Calculated properties

A surface Al atom (bonded to 9 Al, and to N of the adsorbate; level with the adsorbate-free surface's top heavy atom; one of 3 alike) beside the adsorbed product of the step NH2* → NH* + H* (earlier: NH2 is adsorbed alone) on Al(111) (clean surface) (θ = 0.91 nm⁻²) was studied in r²SCAN ΔSCF on r²SCAN+rVV10 geometries (remark: its lab check passed, but had no case like this; the product may have lower forms), where its binding energy of the Al 2p3/2 photoemission line (zero at the Fermi level, calibrated using one measured line) equals 72.91 eV, its Al 2p3/2 CLS relative to the substrate component equals 0.26 eV, its initial-state term of ΔEB(Al 2p3/2) relative to the substrate line equals 0.18 eV and its final-state (screening) contribution to the Al 2p3/2 binding energy shift from the substrate line equals 0.08 eV. Within rev-vdW-DF2, the band of the Hf-O stretch of OH bonded to Hf (mixed with the motion of the slab's own bonds; one mode per cell) at the reacting site before the step O-H* + Ru(EtCp)(dmpd) → O-Ru(EtCp)* + Hdmpd (dmpd = 2,4-dimethylpentadienyl) on hydroxylated (-111) surface of monoclinic HfO2 with 2.3 terminal OH/nm² and 2.3 bridging OH/nm² (1.3 nm² per periodic cell) (remark: such values missed their lab check in r2SCAN+rVV10; less sure, as it couples to atoms that were held) is found to have a harmonic frequency of 518 cm-1.